{"compound": "Ba5In2Sb6", "space_group": "Pbam", "system": "(041) slab", "method": "r²SCAN", "remark": "on (041), N next to Ba, H to Sb", "energy of NH3's fragments side by side in r2SCAN [eV]": -0.30}
{"compound": "EuMg2As2", "space_group": "P-3m1", "method": "r²SCAN", "density [g/cm³]": 4.80, "energy above competing phases [meV/atom]": -131, "cohesive energy [eV/atom]": 3.42, "states at Fermi level [per eV per atom]": 0.09}
{"compound": "InAl2P3", "space_group": "Cc", "method": "QSGW with the vertex", "band gap by QSGW with the vertex [eV]": 2.66, "least direct gap by QSGW with the vertex [eV]": 2.83}
{"compound": "Li4Cu3Ni3Te2O16", "space_group": "C2", "system": "(100) slab", "method": "r²SCAN", "ionization energy [eV]": 5.89}
{"compound": "Ti2TaTl", "space_group": "Cmcm", "system": "(110) slab", "method": "r²SCAN", "work function [eV]": 4.15}
{"compound": "KNb3O8", "space_group": "P21/m", "method": "DD-r2SCANH with spin-orbit coupling", "excess of the least direct gap over the band gap by DD-r2SCANH [eV]": 0.07}
{"compound": "Ca4Nb6O19", "space_group": "I23", "system": "(211) slab", "method": "r2SCAN+rVV10", "remark": "from the mean of two faces 0.3 eV apart; the crystal distorts in a learned potential", "semilocal electron affinity [eV]": 4.50, "semilocal ionisation energy [eV]": 7.06}
{"compound": "Zr6ON5", "space_group": "P6_3/mcm", "method": "r²SCAN", "net moment [μB/atom]": 0.00}
{"compound": "Mg2Ga2S5", "space_group": "P-3m1", "method": "HSE06+D3", "theoretical band gap [eV]": 2.54}
{"compound": "YCuTe2", "space_group": "P2/m", "system": "(100) surface", "method": "r²SCAN", "ionization energy [eV]": 5.05}
{"compound": "HgInAlS4", "space_group": "I-4", "method": "HSE", "theoretical band gap [eV]": 2.59}
{"compound": "AgInMo2O8", "space_group": "P2/c", "system": "(010) surface", "method": "r²SCAN", "ionization energy [eV]": 7.74}